Simulation summary

r2SCAN+U run on La3MoO7 (Cmcm), (1 1 0) surface plane, terminated by half a plane of O, with 3 O beneath, from the bulk band edges finished: ionization energy = 4.69 eV
r2SCAN+rVV10 run on In2Te2S (Imm2), (110) surface, ending in Te over In, from the bulk band edges finished: ionization energy = 6.00 eV
r²SCAN run on BaGaSbO5 (C2/c), (1 1 0) surface plane, O-terminated, with Ba beneath, from the bulk band edges finished: ionization energy = 6.13 eV
r²SCAN run on copper molybdate-III, (1 1 1) surface plane, terminated by 2 O, with O beneath, from the bulk band edges finished: ionization energy = 6.88 eV
HSE06 run on Cd3BeTe4 (P-43m), (100) surface, ending in half a plane of Cd over 2 Te, from the bulk band edges finished: ionization energy = 5.40 eV
r²SCAN run on Na2UTe2O10 (C2/m), (0 0 1) surface plane, O-terminated, with Te beneath, from the bulk band edges finished: ionization energy = 6.67 eV
HSE06 run on C16H12NiO12 (P-1), (1-11) surface, ending in H2O (out of H2O2) over half a plane of H, O (out of H2O2) and H2O, from the bulk band edges finished: ionization energy = 6.50 eV
HSE06 run on magnesium hexafluorogermanate (R-3), (0001) surface plane, terminated by half a plane of Mg, with 3 F beneath, from the bulk band edges finished: ionization energy = 12.84 eV
r2SCAN+U run on chromium(II) orthosilicate (Fddd), (1 1 1) surface plane, Cr-terminated, with O beneath, from the bulk band edges finished: ionization energy = 4.93 eV
HSE06 run on Ag2CdGeTe2Se2 (C2), (2 0 -1) surface plane, Ag-terminated, with Se beneath, from the bulk band edges finished: ionization energy = 5.93 eV
r²SCAN run on Sr2Cu2HfS5 (C2/m), (1 0 -1) surface plane, Cu-terminated, with S beneath, from the bulk band edges finished: ionization energy = 4.65 eV
r²SCAN run on Wadsley–Roth Nb9VO25, (1 0 0) surface plane, O-terminated, with Nb (out of NbO), O (out of NbO2), half a plane of O, NbO (out of NbO2), O (out of NbO) and O beneath, from the bulk band edges finished: ionization energy = 6.44 eV
HSE06 run on delta-germanium disulfide (I41/acd), (1 1 0) surface plane, terminated by half a plane of S, with GeS beneath, from the bulk band edges finished: ionization energy = 7.22 eV
r²SCAN run on Zn2GeSiP4 (I-4), (1 0 1) surface plane, Zn-terminated, with P and Ge beneath, from the bulk band edges finished: ionization energy = 4.92 eV
r²SCAN run on ScF3 (Pm-3m), (110) surface, ending in half a plane of F over ScF, from the bulk band edges finished: ionization energy = 11.92 eV
HSE06 run on hexagonal perovskite Ba5Ta4O15, (10-10) surface plane, terminated by half a plane of O, with Ba2TaO2 beneath, from the bulk band edges finished: ionization energy = 6.32 eV
r²SCAN run on Y4Zr3O12 (P1), (1 2 -3) surface plane, Y4Zr3O12-terminated, with Y4Zr3O12 beneath, from the bulk band edges finished: ionization energy = 5.84 eV
HSE06 run on Cd2SnSiP4 (I-4), (1 0 1) surface plane, terminated by half a plane of P, with Cd, P and Sn beneath, from the bulk band edges finished: ionization energy = 5.20 eV
r2SCAN+rVV10 run on Cs3NpO2Cl4 (C2/c), (1 0 0) surface plane, terminated by half a plane of Cs, with Cl beneath, from the bulk band edges finished: ionization energy = 3.85 eV
r²SCAN run on LiIO3 (Pna21), (110) surface, ending in LiO over Li, from the bulk band edges finished: ionization energy = 7.05 eV
r²SCAN run on double perovskite strontium copper tellurate, (1 0 0) surface plane, terminated by 2 O, with Sr2CuTeO2 beneath, from the bulk band edges finished: ionization energy = 5.89 eV
r2SCAN+rVV10 run on SrIn2Se4 (Fddd), (0 1 1) surface plane, terminated by 4 Se, with In, In and Sr beneath, from the bulk band edges finished: ionization energy = 6.28 eV
r2SCAN+rVV10 run on In3SbS6 (P21/m), (1 0 0) surface plane, In-terminated, with 2 S beneath, from the bulk band edges finished: ionization energy = 7.02 eV
HSE06 run on CsTi2Cl7 (P21/m), (1 0 0) surface plane, Cs-terminated, with Cl beneath, from the bulk band edges finished: ionization energy = 6.02 eV